Computed values

NiPdRuSi₆ (space group I4mm), (1 0 0) face, 5.9 Å slab / PET-OMat-S (machine-learned potential) / surface energy γ 1.2 J/m²
BaAl2P2 (space group P63/mmc), (11-20) surface, 6.0 Å film / BLYP / surface energy γ 0.6 J/m²
NiCu2Al (space group P3m1), (11-20) surface, 5.3 Å film / DFT (PBE) / surface energy γ 1.5 J/m²
FeGe₂LaMn (space group I4̄m2), (1 0 0) face, 6.2 Å slab / DFT (PBE) / surface energy γ 1.4 J/m²
AlGaP₂ (space group P3m1), (112̄0) face, 9.7 Å slab / DFT-LDA (remark: doubtful: it includes the strain energy of another functional's geometry) / surface energy γ 0.9 J/m²
TiW2CN2 (space group P-6m2), (11-20) surface, 8.6 Å film / DFT (PBEsol) / surface energy γ 3.6 J/m²
O₂Zr (space group Pnma), (0 1 0) face, 6.8 Å slab / SevenNet-0 (machine-learned potential) / surface energy γ 1.3 J/m² [experiment: O2Zr (monoclinic, P21/c): mean surface energy 3.4 J/m² (surface enthalpy, anhydrous surface, averaged over facets, calorimetry on nanoparticles)]
S (space group Pm3̄m), (112̄0) face, 8.9 Å slab / DFT (PBEsol) / surface energy γ 0.4 J/m²
CrFeCoSi (space group F-43m), (110) surface, 4.0 Å film / revPBE (remark: doubtful: it includes the strain energy of another functional's geometry) / surface energy γ 2.2 J/m²
N₄Nb₃V (space group P6̄m2), (112̄0) face, 4.4 Å slab / MACE-MPA-0 (machine-learned potential) / surface energy γ 2.2 J/m²
In₂Ni (space group I4/mcm), (1 0 0) face, 9.5 Å slab / PET-OMat-S (machine-learned potential) / surface energy γ 0.7 J/m²
Mg₂PtSi (space group P6₃/mmc), (101̄0) face, 3.7 Å slab / DFT-LDA (remark: doubtful: it includes the strain energy of another functional's geometry) / surface energy γ 1.6 J/m²
As₂MgO₆ (space group P4₂/mnm), (1 0 0) face, 8.9 Å slab / MACE-MPA-0 (machine-learned potential) / surface energy γ 0.5 J/m²
Mo₄W (space group C2/m), (1 0 0) face, 12.9 Å slab / EAM (force field) / surface energy γ 2.4 J/m²
Cs₂F₆Ni (space group Fm3̄m), (1 1 0) face, 6.2 Å slab / DFT (PBE) (remark: doubtful: it includes the strain energy of another functional's geometry) / surface energy γ 0.2 J/m²
AsGa₂N (space group P3m1), (112̄0) face, 5.4 Å slab / r2SCAN meta-GGA (remark: doubtful: it includes the strain energy of another functional's geometry) / surface energy γ 0.4 J/m²